HSE06 gives NaBaVF₆ (space group P312) a formation enthalpy of -3.55 eV/atom.

As measured, MnS2 (Pa-3) has a formation enthalpy of -224 kJ/mol (298 K). optB88-vdW gives MnS₂ (space group P6₃mc) (remark: doubtful: it includes the strain energy of another functional's geometry) a formation enthalpy of -0.91 eV/atom.

PBEsol gives Zn₂TiTe₄ (space group I4̄2m) a formation enthalpy of -0.33 eV/atom.

HSE06 predicts that MgAsP (space group Pna21) has a formation enthalpy of -0.40 eV/atom.

r2SCAN gives TlInS (space group C2/m) a formation enthalpy of -0.43 eV/atom.

LDA predicts that Y₆FeAs₂ (space group P6̄2m) has a formation enthalpy of -0.71 eV/atom.

MACE-MPA-0 (machine-learned potential) gives CdPd₅Zn₂ (space group P4/mmm) a formation enthalpy of -0.41 eV/atom.

HSE06 gives ZrPdAuIn (space group F-43m) a formation enthalpy of -0.72 eV/atom.

rev-vdW-DF2 gives PtSeS (space group Pm) (Pm order with 50% unlike pairs) a formation enthalpy of -0.41 eV/atom.

MACE-MPA-0 (machine-learned potential) gives Ag₅Pd₅Sn₂ (space group Pmmm) (Pmmm order with 33% unlike pairs) a formation enthalpy of -0.20 eV/atom.

PBEsol predicts that Ca₂BiInS₅ (space group Cmc2₁) has a formation enthalpy of -1.21 eV/atom.

In the lab, Ca4Ti3O10 (Pbca) shows a formation enthalpy of -5664.7 kJ/mol (298 K). PBEsol gives Ca₄Ti₃O₁₀ (space group I4/mmm) a formation enthalpy of -3.21 eV/atom.